Relaxed structures from a DFT study of GaAlAs2 (P-4m2) with O on 1.56% of the As sites (3.4×10²⁰ cm⁻³); ordered alloy, periodic array of neutral dopants, at the undoped r2SCAN lattice

They can include metastable forms, forms that only their symmetry keeps from distorting, and reference structures, such as a clean host or a free molecule. Many lattices were held, and may come from another functional.

A doped cell (32 Al, 63 As, 32 Ga and 1 O atoms, net moment 1 μB), relaxed in r2SCAN on the undoped crystal's lattice:
128
Lattice="8.0284 8.0284 11.3381 8.0284 -8.0284 -11.3381 -8.0284 8.0284 -11.3381" pbc="T T T"
Al 2.025 -1.998 -19.813
Al -1.631 1.98 -19.843
Al 1.631 1.98 -19.843
As 1.983 0.004 -18.417
Ga 4.008 -4.009 -17.007
Ga 3.997 0.009 -17.017
As 4.005 -1.999 -15.592
As 0 2.006 -15.586
As 4.008 2.009 -15.587
Al -2.001 2.005 -14.172
Al 2.001 2.005 -14.172
Al -2.015 6.032 -14.15
Al 2.015 6.032 -14.15
As 6.015 -4 -12.79
As 2.009 -0.001 -12.755
As 6.022 0.005 -12.769
As -2.007 4.013 -12.756
As 2.007 4.013 -12.756
As 6.019 4.02 -12.768
Ga 4.046 -4.04 -11.323
Ga 4.02 -0.007 -11.339
Ga 0 4.017 -11.332
Ga 4.013 4.011 -11.337
Ga -4.018 8.055 -11.287
Ga 4.018 8.055 -11.287
As 4.029 -2.014 -9.918
As 8.028 -2.032 -9.939
As 0 2.006 -9.914
As 4.021 2.004 -9.916
As 8.028 2.007 -9.92
As -4.02 6.017 -9.912
As 0 6.025 -9.91
As 4.02 6.017 -9.912
As 8.028 6.016 -9.882
O 8.028 -6.145 -9.119
Al 2.017 -2.009 -8.515
Al 6.04 -2.017 -8.507
Al 10.017 -2.017 -8.507
Al 2.011 2.008 -8.508
Al 6.025 2.005 -8.502
Al 10.032 2.005 -8.502
Al -2.01 6.024 -8.503
Al 2.01 6.024 -8.503
Al 6.004 6.03 -8.474
As 6.06 -4.031 -7.108
As 9.997 -4.031 -7.108
As 2.015 -0.002 -7.101
As 6.032 -0.006 -7.096
As 10.024 -0.006 -7.096
As -2.015 4.015 -7.096
As 2.015 4.015 -7.096
As 6.032 4.009 -7.087
As 10.025 4.009 -7.087
As -2.024 8.036 -7.101
As 2.024 8.036 -7.101
As 6.045 8.032 -7.079
Ga 4.041 -4.032 -5.697
Ga 12.016 -4.032 -5.697
Ga 0 0 -5.692
Ga 4.023 -0.001 -5.68
Ga 8.028 0 -5.658
Ga 12.033 -0.001 -5.68
Ga 0 4.023 -5.685
Ga 4.02 4.019 -5.669
Ga 0 8.041 -5.696
Ga 4.031 8.037 -5.679
Ga 8.028 -3.984 -5.645
Ga 8.028 4.011 -5.647
Ga 8.028 7.987 -5.634
As 4.031 -2.014 -4.264
As 12.025 -2.014 -4.264
As 0 2.008 -4.271
As 4.024 2.004 -4.254
As 12.032 2.004 -4.254
As 0 6.033 -4.269
As 4.024 6.03 -4.254
As 0 10.04 -4.259
As 8.028 -1.988 -4.211
As 8.028 2.002 -4.229
As 8.028 5.996 -4.199
As 4.02 10.038 -4.248
Al -2.006 2.041 -2.867
Al 2.006 2.041 -2.867
Al -2.007 6.035 -2.856
Al 2.007 6.035 -2.856
Al 6.018 2.009 -2.819
Al 10.039 2.009 -2.819
Al 6.009 6.007 -2.809
Al 10.048 6.007 -2.809
Al -2.008 10.037 -2.846
Al 2.008 10.037 -2.846
As 2.045 0.02 -1.451
As 14.012 0.02 -1.451
As 2.014 4.029 -1.452
As 6.007 0.012 -1.393
As 10.05 0.012 -1.393
As 6.006 4 -1.391
As 10.05 4 -1.391
As 2.006 8.033 -1.431
As 6.019 8.028 -1.417
As 2.01 12.048 -1.43
Ga 0 15.81 -0.195
Ga 8.028 0.015 0.018
Ga 0 3.95 -0.015
Ga 3.982 3.988 0.015
Ga 8.028 3.999 0.013
Ga 0 8.018 -0.008
Ga 4.009 8.022 0
Ga 8.028 8.023 0.003
Ga 0 12.033 -0.014
Ga 4.015 12.039 0.001
As 4 6.014 1.42
As 8.028 6.016 1.425
As 4.008 10.033 1.422
As 3.812 2.011 1.481
As 8.028 2.007 1.457
As 12.245 2.011 1.481
Al 5.933 2.008 2.817
Al 10.124 2.008 2.817
Al 6.011 6.019 2.823
Al 6.018 10.036 2.83
As 6.005 4.011 4.233
As 10.052 4.011 4.233
As 6.014 8.026 4.237
Ga 8.028 4.004 5.64
As 8.028 6.018 7.069
Al 6.015 6.007 8.471
Al 10.042 6.007 8.471

A doped cell (32 Al, 63 As, 32 Ga and 1 O atoms, net moment 1 μB), relaxed in r2SCAN on the undoped crystal's lattice:
128
Lattice="8.0284 8.0284 11.3381 8.0284 -8.0284 -11.3381 -8.0284 8.0284 -11.3381" pbc="T T T"
Al 2.003 -1.993 -19.832
Al -1.635 2.007 -19.836
Al 1.635 2.007 -19.836
As 1.978 0.009 -18.427
Ga 3.995 0.011 -17.023
As 4.004 -2.002 -15.594
As 0 2.007 -15.583
As 4.009 2.007 -15.587
Al -2.003 2.007 -14.172
Al 2.003 2.007 -14.172
Al -2.017 6.034 -14.151
Al 2.017 6.034 -14.151
As 5.994 -4.021 -12.79
As 2.008 -0.001 -12.756
As 6.019 -0.001 -12.765
As -2.008 4.015 -12.756
As 2.008 4.015 -12.756
As 6.019 4.015 -12.765
Ga 4.014 -0.003 -11.336
Ga -4.014 4.018 -11.336
Ga 0 4.018 -11.335
Ga 4.014 4.018 -11.336
As 4.024 -2.011 -9.914
As 8.028 -2.045 -9.92
As 0 2.007 -9.918
As 4.018 2.007 -9.916
As 8.028 2.007 -9.923
As -4.024 6.026 -9.914
As 0 6.026 -9.914
As 4.024 6.026 -9.914
As 8.028 6.059 -9.92
O 8.028 -6.021 -9.121
Al 2.013 -2.009 -8.509
Al 6.025 -2.021 -8.493
Al 10.032 -2.021 -8.493
Al -2.008 2.007 -8.509
Al 2.008 2.007 -8.509
Al 6.025 2.007 -8.505
Al 10.031 2.007 -8.505
Al -2.013 6.023 -8.509
Al 2.013 6.023 -8.509
Al 6.025 6.035 -8.493
As 6.05 -4.024 -7.089
As 10.007 -4.024 -7.089
As 2.013 -0.001 -7.098
As 6.033 -0.002 -7.097
As 10.024 -0.002 -7.097
As -2.013 4.015 -7.098
As 2.013 4.015 -7.098
As 6.033 4.016 -7.097
As 10.024 4.016 -7.097
As -2.022 8.032 -7.102
As 2.022 8.032 -7.102
As 6.05 8.038 -7.089
Ga 4.033 -4.026 -5.685
Ga 12.024 -4.026 -5.685
Ga 4.022 -0.005 -5.678
Ga 8.028 0.001 -5.657
Ga 12.034 -0.005 -5.678
Ga 0 4.017 -5.685
Ga 4.022 4.019 -5.678
Ga 8.028 4.013 -5.657
Ga 12.034 4.019 -5.678
Ga 0 8.04 -5.692
Ga 4.033 8.04 -5.685
Ga 8.028 -3.979 -5.638
Ga 8.028 7.993 -5.638
As 4.025 -2.012 -4.256
As 12.032 -2.012 -4.256
As 0 2.007 -4.265
As 4.027 2.007 -4.261
As 12.03 2.007 -4.261
As 0 6.028 -4.267
As 4.025 6.026 -4.256
As 0 10.035 -4.254
As 8.028 -1.983 -4.207
As 8.028 2.007 -4.235
As 8.028 5.997 -4.207
As 4.019 10.035 -4.248
Al 2.013 2.007 -2.87
Al -2.007 6.035 -2.856
Al 2.007 6.035 -2.856
Al 6.019 2.007 -2.825
Al 10.038 2.007 -2.825
Al 6.011 6.008 -2.813
Al 10.046 6.008 -2.813
Al -2.007 10.035 -2.842
Al 2.007 10.035 -2.842
As 2.034 0.007 -1.452
As 14.022 0.007 -1.452
As 2.034 4.007 -1.452
As 6.009 0.014 -1.396
As 10.048 0.014 -1.396
As 6.009 4 -1.396
As 10.048 4 -1.396
As 2.009 8.027 -1.427
As 6.021 8.027 -1.418
As 2.009 12.044 -1.427
Ga 0 4.044 -0.097
Ga 4.001 0.028 0.032
Ga 8.028 0.016 0.014
Ga 12.055 0.028 0.032
Ga 4.001 3.986 0.032
Ga 8.028 3.998 0.014
Ga 12.055 3.986 0.032
Ga 0 8.016 -0.009
Ga 4.014 8.025 0.002
Ga 8.028 8.024 0.003
Ga 0 12.055 -0.009
As 4.004 6.017 1.424
As 8.028 6.017 1.424
As 4.01 10.035 1.422
As 3.816 2.007 1.483
As 8.028 2.007 1.456
As 12.241 2.007 1.483
Al 5.935 2.007 2.82
Al 10.122 2.007 2.82
Al 6.016 6.02 2.829
As 6.006 4.011 4.236
As 10.05 4.011 4.236
As 6.015 8.028 4.24
Ga 8.028 4.002 5.646
Ga 8.028 8.026 5.653
As 8.028 6.015 7.072
Al 6.021 6.008 8.482
Al 10.036 6.008 8.482
Al 6.016 10.036 8.468
Ga 8.028 7.999 11.241
